First-principles data

[HSE06 ΔSCF on r2SCAN+rVV10 geometries] TMS-functionalized α-cristobalite SiO2(101) with 2.4 O-TMS and 2.4 OH per nm², C atom (in C3H6O2; bonded to 2 H and 2 C) of reacted EtCOOH (turned into C4H9O2 (with CH3 from the slab, on Si)), surface concentration Γ = 0.61 nm⁻² (remark: not checked against measurements; one of several forms of this termination; other products may be lower): core-level C 1s binding-energy shift (relative to C bonded to 2 H and 2 C in gaseous EtCOOH) = -2.03 eV